First-principles data

1. Ca2CuAu (space group P21/m): r2SCAN real dielectric function ε_1(633 nm) -5.1, Im(ε) at 633 nm 11
2. Ta3 Zn1 (space group P4/mmm): r2SCAN real dielectric function ε_1(633 nm) -3.9, Im(ε) at 633 nm 25